First-principles data

YZn9In2 (space group R-3m) by r2SCAN meta-GGA -> imaginary part of the interband dielectric function at 0.5 eV 156, imaginary part of the interband dielectric function at 0.75 eV 119, imaginary part of the interband dielectric function at 1 eV 76, imaginary part of the interband dielectric function at 1.25 eV 52, imaginary part of the interband dielectric function at 1.5 eV 46, imaginary part of the interband dielectric function at 2 eV 32
Ca3PdAu8 (space group R3m) by r2SCAN meta-GGA -> imaginary part of the interband dielectric function at 0.5 eV 62, imaginary part of the interband dielectric function at 0.75 eV 46, imaginary part of the interband dielectric function at 1 eV 42, imaginary part of the interband dielectric function at 1.25 eV 27, imaginary part of the interband dielectric function at 1.5 eV 16, imaginary part of the interband dielectric function at 2 eV 9.9
Y3Ni2Si4 (space group C2/m) by r2SCAN meta-GGA -> imaginary part of the interband dielectric function at 0.5 eV 64, imaginary part of the interband dielectric function at 0.75 eV 33, imaginary part of the interband dielectric function at 1 eV 30, imaginary part of the interband dielectric function at 1.25 eV 20, imaginary part of the interband dielectric function at 1.5 eV 16, imaginary part of the interband dielectric function at 2 eV 11
Sc3Co2 (space group P-3m1) by r2SCAN meta-GGA -> imaginary part of the interband dielectric function at 0.5 eV 60, imaginary part of the interband dielectric function at 0.75 eV 46, imaginary part of the interband dielectric function at 1 eV 29, imaginary part of the interband dielectric function at 1.25 eV 24, imaginary part of the interband dielectric function at 1.5 eV 21, imaginary part of the interband dielectric function at 2 eV 21
Y4PtTe3 (space group Cmmm) by r2SCAN+rVV10 -> imaginary part of the interband dielectric function at 3 eV 8.3, imaginary part of the interband dielectric function at 5 eV 11
YSc5Zn6 (space group Immm) by r2SCAN meta-GGA -> imaginary part of the interband dielectric function at 3 eV 12, imaginary part of the interband dielectric function at 5 eV 6.5
TiMo5 (space group Cmmm) by r2SCAN meta-GGA -> imaginary part of the interband dielectric function at 3 eV 22, imaginary part of the interband dielectric function at 5 eV 18
Ni7GaAs2 (space group I4/mmm) by r2SCAN meta-GGA -> imaginary part of the interband dielectric function at 3 eV 9.7, imaginary part of the interband dielectric function at 5 eV 6.2